With ωB97M-V/SMD//B3LYP-D4, we obtain for the aqueous cleavage of the Si-O bond of Si(OSiH3)2(CH3)-OSiH3 (a cluster model of a low-k organosilicate) by H3PO4 (3 further explicit waters, etchant at 1 mol/L, associative path) (remark: this method missed its lab check) an electronic energy of the reactant complex relative to the isolated reactants of -38.9 kJ/mol, an electronic energy ΔE of the first TS (formation of the silicon-oxygen bond) with the isolated reactants as zero of 1.9 kJ/mol, an electronic energy of the adduct intermediate relative to the separated reactants of 2.6 kJ/mol, an electronic energy ΔEel of the second TS (H transfer with rupture of the Si–O bond) referenced to the infinitely separated reactants of 18.1 kJ/mol and an Eel(product complex) − Eel(separated reactants) of -46.4 kJ/mol.

With ωB97M-V/SMD//B3LYP-D4, we obtain for the aqueous cleavage of the In-O bond of In(OH)2(H2O)-OSn(OH)3 (a cluster model of an oxide of In, Ga, Zn or Sn, such as IGZO or ITO) by HF2⁻ (3 further explicit waters, etchant at 1 mol/L, a path on which the metal first binds the new group) (remark: this method missed its lab check; includes the metal's uptake of water; the metal may hold too few waters; forms with a further bridge, which can be much lower, were left out) an electronic energy of the reactant complex relative to the isolated reactants of -171.2 kJ/mol, an electronic energy ΔE of the first TS (formation of the indium-fluorine bond) with the isolated reactants as zero of -136.7 kJ/mol, an electronic energy of the first intermediate (bond intact, new non-water ligand on the metal) relative to the separated reactants of -194.8 kJ/mol, an electronic energy of TS2 (In–F bond formation) relative to separated reactants of -163.2 kJ/mol, a relative electronic energy of intermediate 2 with the bond uncleaved and a new ligand other than water at the metal center (separated reactants = 0) of -206.5 kJ/mol and an electronic energy of the third transition state (In–O bond breaking) with respect to the separated reactants of -169.3 kJ/mol.

With ωB97M-V/SMD//B3LYP-D4, we obtain for the aqueous cleavage of the Si-N bond of SiCl(OH)2-NHSiH3 (a cluster model of nitride with leftover Cl) by water (helped by H3PO4) (associative attack at 1 molar etchant, with 3 more water molecules included explicitly) (remark: this method missed its lab check) an electronic energy of the reactant complex relative to the isolated reactants of -49.2 kJ/mol, an electronic energy ΔE of the first TS (formation of the silicon-oxygen bond) with the isolated reactants as zero of -27.0 kJ/mol, a first-intermediate (adduct) electronic energy relative to the free reactants of -37.7 kJ/mol, an electronic energy ΔE of the second TS (transfer of 2 H) measured from the separated reactants of -15.7 kJ/mol, a ΔEel(separated reactants → adduct IM2) of -77.0 kJ/mol and an electronic energy of the third transition state (Si–N bond breaking) with respect to the separated reactants of -46.8 kJ/mol.

Calculations on Si-O bond cleavage in Si(OH)₂F-OH by HF₂⁻ in aqueous solution (associative attack at 1 molar etchant, with 3 more water molecules included explicitly) with ωB97M-V/SMD//B3LYP-D4 (remark: this method missed its lab check) yield an electronic energy of the reactant complex relative to the isolated reactants of -64.0 kJ/mol, a ΔE_elec of TS1 (Si–F formation, H transfer) vs. separated reactants of -37.6 kJ/mol, a first-intermediate (adduct) electronic energy relative to the free reactants of -70.5 kJ/mol, an electronic energy ΔE of the second TS (transfer of 2 H) measured from the separated reactants of -36.8 kJ/mol, a ΔEel(separated reactants → adduct IM2) of -58.9 kJ/mol and an electronic energy of the third transition state (Si–O bond breaking) with respect to the separated reactants of -51.2 kJ/mol.

Calculations on the aqueous cleavage of the Hf-O bond of Hf(OH)3-OTi(OH)3 (a cluster model of doped or mixed HfO2) by H2O2 (keeping its O-O bond) (pathway with the entering group first bound to the metal, at 1 M etchant with 3 more explicit waters) with ωB97M-V/SMD//B3LYP-D4 (remark: this method missed its lab check; includes the metal's uptake of water; the metal may hold too few waters; forms with a further bridge, which can be much lower, were left out) yield an electronic energy of the reactant complex relative to the isolated reactants of -125.3 kJ/mol, an Eel(TS1) − Eel(separated reactants) for Hf–O bond formation with 2 H transfers of -62.2 kJ/mol, an electronic energy of the first intermediate (bond intact, new non-water ligand on the metal) relative to the separated reactants of -137.4 kJ/mol, an electronic energy of the second transition state relative to the separated reactants (Hf-O forms and 2 H transfers) of -95.0 kJ/mol, a relative electronic energy of intermediate 2 with the bond uncleaved and a new ligand other than water at the metal center (separated reactants = 0) of -132.3 kJ/mol and an electronic energy of the third transition state (Hf–O bond breaking) with respect to the separated reactants of -69.4 kJ/mol.

Calculations on the aqueous cleavage of the Al-O bond of [Al(OH)3-OSi(OH)3]⁻ (a cluster model of a silicate of Al) by HF2⁻ (3 further explicit waters, etchant at 1 mol/L, a path on which the metal first binds the new group) with ωB97M-V/SMD//B3LYP-D4 (remark: this method missed its lab check; continuum solvation is poor at so high a charge; includes the metal's uptake of water; the metal may hold too few waters; forms with a further bridge, which can be much lower, were left out) yield an electronic energy of the reactant complex relative to the isolated reactants of -80.1 kJ/mol, an electronic energy ΔE of the first TS (formation of the aluminum-fluorine bond) with the isolated reactants as zero of -63.6 kJ/mol, an electronic energy of the first intermediate (bond intact, new non-water ligand on the metal) relative to the separated reactants of -115.4 kJ/mol, an electronic energy of TS2 (Al–F bond formation) relative to separated reactants of -86.2 kJ/mol, a relative electronic energy of intermediate 2 with the bond uncleaved and a new ligand other than water at the metal center (separated reactants = 0) of -116.3 kJ/mol and an electronic energy of the third transition state (Al–O bond breaking) with respect to the separated reactants of -61.9 kJ/mol.

Calculations on the aqueous Si(OH)₃-CH₂SiH₃ + OH⁻ reaction (Si-C bond broken, SiC or SiCO cluster model) (associative attack at 1 molar etchant, with 4 more water molecules included explicitly) with ωB97M-V/SMD//B3LYP-D4 (remark: this method missed its lab check) yield an electronic energy of the reactant complex relative to the isolated reactants of -83.0 kJ/mol, a ΔE_elec of TS1 (Si–O formation, H transfer) vs. separated reactants of -28.6 kJ/mol, an electronic energy of the adduct intermediate relative to the separated reactants of -59.8 kJ/mol, an electronic energy ΔEel of the second TS (H transfer with rupture of the Si–C bond) referenced to the infinitely separated reactants of 17.8 kJ/mol and an Eel(product complex) − Eel(separated reactants) of -159.7 kJ/mol.

With ωB97M-V/SMD//B3LYP-D4, we obtain for the aqueous cleavage of the Si-O bond of Si(OSiH3)F2-OSiH3 (a cluster model of SiO2) by HF with H3O⁺ (3 further explicit waters, etchant at 1 mol/L, its parts already together, associative path) (remark: this method missed its lab check) an electronic energy of the reactant complex relative to the isolated reactants of -25.0 kJ/mol, a ΔE_elec of TS1 (Si–F formation, H transfer) vs. separated reactants of -25.6 kJ/mol, a first-intermediate (adduct) electronic energy relative to the free reactants of -42.3 kJ/mol, an electronic energy of the second transition state (hydrogen transfer) with respect to the isolated reactants of -28.0 kJ/mol, a ΔEel(separated reactants → adduct IM2) of -32.8 kJ/mol and an electronic energy of the third transition state (Si–O bond breaking) with respect to the separated reactants of -28.4 kJ/mol.

With ωB97M-V/SMD//B3LYP-D4, we obtain for the aqueous cleavage of the Si-N bond of Si(NH2)3-NHBH2 (a cluster model of SiBN) by HF with H3O⁺ (3 further explicit waters, etchant at 1 mol/L, its parts already together, associative path) (remark: this method missed its lab check) an electronic energy of the reactant complex relative to the isolated reactants of -98.6 kJ/mol, an electronic energy ΔE of the first TS (formation of the silicon-oxygen bond) with the isolated reactants as zero of -91.9 kJ/mol, a first-intermediate (adduct) electronic energy relative to the free reactants of -130.8 kJ/mol, an electronic energy of the second transition state (hydrogen transfer) with respect to the isolated reactants of -126.5 kJ/mol, a ΔEel(separated reactants → adduct IM2) of -176.7 kJ/mol and an electronic energy of TS3 (2 H transfers) relative to the separated reactants of -158.9 kJ/mol.

With ωB97M-V/SMD//B3LYP-D4, we obtain for the aqueous cleavage of the Hf-O bond of Hf(OH)3-OSi(OH)3 (a cluster model of a silicate of Hf) by water (hydrolysis in pure water, 3 additional explicit water molecules) (remark: this method missed its lab check; includes the metal's uptake of water; the metal may hold too few waters; forms with a further bridge, which can be much lower, were left out) an electronic energy of the reactant complex relative to the isolated reactants of -122.8 kJ/mol, a transition-state electronic energy for Hf–O bond cleavage relative to separated reactants of -65.7 kJ/mol and an Eel(product complex) − Eel(separated reactants) of -95.3 kJ/mol.

With ωB97M-V/SMD//B3LYP-D4, we obtain for the hydrolysis of the Si–C bond of Si(OSiH₃)(OH)₂-CH₃ (a low-k organosilicate cluster model) in aqueous solution (pure water, 3 explicit water molecules added, via the associative pathway) (remark: this method missed its lab check) an electronic energy of the reactant complex relative to the isolated reactants of -38.8 kJ/mol, an Eel(TS1) − Eel(separated reactants) for Si–O bond formation with 2 H transfers of 47.3 kJ/mol, a first-intermediate (adduct) electronic energy relative to the free reactants of 41.3 kJ/mol, an electronic energy ΔE of the second TS (transfer of 2 H) measured from the separated reactants of 55.4 kJ/mol, a ΔEel(separated reactants → adduct IM2) of 12.1 kJ/mol and an electronic energy of the third transition state relative to the separated reactants (Si-C breaks and 2 H transfers) of 148.8 kJ/mol.

With ωB97M-V/SMD//B3LYP-D4, we obtain for the aqueous oxidation of the Si-Ge bond of Si(SiH3)2(OH)-GeH3 (a cluster model of SiGe) by HO2⁻ (3 further explicit waters, etchant at 1 mol/L, multistep oxidation) (remark: this method missed its lab check) an electronic energy of the reactant complex relative to the isolated reactants of -41.8 kJ/mol, an electronic energy ΔE of the first TS (formation of the silicon-oxygen bond) with the isolated reactants as zero of -46.2 kJ/mol, an electronic energy of the adduct intermediate relative to the separated reactants of -69.6 kJ/mol, an electronic energy of the second transition state relative to the separated reactants (Ge-O forms, Si-Ge breaks, O-O breaks and H transfer) of -46.2 kJ/mol and an Eel(product complex) − Eel(separated reactants) of -509.4 kJ/mol.

Calculations on the aqueous Si(OH)₂F-CH₂SiH₃ + HF₂⁻ reaction (Si-C bond broken, SiC or SiCO cluster model) (associative attack at 1 molar etchant, with 3 more water molecules included explicitly) with ωB97M-V/SMD//B3LYP-D4 (remark: this method missed its lab check) yield an electronic energy of the reactant complex relative to the isolated reactants of -54.9 kJ/mol, a ΔE_elec of TS1 (Si–F formation, H transfer) vs. separated reactants of 5.1 kJ/mol, an electronic energy of the adduct intermediate relative to the separated reactants of -46.6 kJ/mol, an electronic energy ΔEel of the second TS (H transfer with rupture of the Si–C bond) referenced to the infinitely separated reactants of 78.8 kJ/mol and an Eel(product complex) − Eel(separated reactants) of -162.5 kJ/mol.

Calculations on the reaction of the H₂PO₄⁻ anion with Ga(OH)₂(H₂O)–OGa(OH)₂(H₂O) (model compound for Ga₂O₃) that cleaves the Ga–O linkage in water (pathway with the entering group first bound to the metal, at 1 M etchant with 3 more explicit waters) with ωB97M-V/SMD//B3LYP-D4 (remark: this method missed its lab check; includes the metal's uptake of water; the metal may hold too few waters; forms with a further bridge, which can be much lower, were left out) yield an electronic energy of the reactant complex relative to the isolated reactants of -96.2 kJ/mol, an electronic energy ΔE of the first TS (formation of the gallium-oxygen bond) with the isolated reactants as zero of -77.9 kJ/mol, a ΔEel of the intermediate vs. separated reactants (scissile bond intact, new non-aqua ligand on the metal) of -117.2 kJ/mol, an electronic energy change from the isolated reactants to transition state 2 (Ga-O bond dissociation) of -97.1 kJ/mol and an Eel(product complex) − Eel(separated reactants) of -100.5 kJ/mol.

Calculations on the wet-etch step in which HF and H₃O⁺ in water jointly break the Al-N bond of the AlN cluster model Al(OH)₂(H₂O)-NHAl(OH)₂(H₂O) (with 3 extra waters treated explicitly, 1 mol L⁻¹ preassembled etchant, metal first coordinates the incoming group) with ωB97M-V/SMD//B3LYP-D4 (remark: this method missed its lab check; includes the metal's uptake of water; the metal may hold too few waters; forms with a further bridge, which can be much lower, were left out) yield an electronic energy of the reactant complex relative to the isolated reactants of -167.1 kJ/mol, a ΔE_elec of TS1 (Al–F formation, H transfer) vs. separated reactants of -93.1 kJ/mol, a ΔEel of the intermediate vs. separated reactants (scissile bond intact, new non-aqua ligand on the metal) of -204.5 kJ/mol, an electronic energy ΔEel of the second TS (H transfer with rupture of the Al–N bond) referenced to the infinitely separated reactants of -124.4 kJ/mol and an Eel(product complex) − Eel(separated reactants) of -221.5 kJ/mol.

With ωB97M-V/SMD//B3LYP-D4, we obtain for the cleavage of the Si–N bond of the silicon nitride cluster model Si(NH₂)₂F-NHSiH₃ by HF in aqueous solution (associative attack at 1 molar etchant, with 2 more water molecules included explicitly) (remark: this method missed its lab check) an electronic energy of the reactant complex relative to the isolated reactants of -41.0 kJ/mol, an electronic energy ΔE of the first TS (formation of the silicon-fluorine bond) with the isolated reactants as zero of -35.4 kJ/mol, a first-intermediate (adduct) electronic energy relative to the free reactants of -124.8 kJ/mol, an electronic energy of the second transition state relative to the separated reactants (Si-O forms and 2 H transfers) of -61.3 kJ/mol, a ΔEel(separated reactants → adduct IM2) of -161.9 kJ/mol and an electronic energy of TS3 (H transfer) relative to the separated reactants of -112.2 kJ/mol.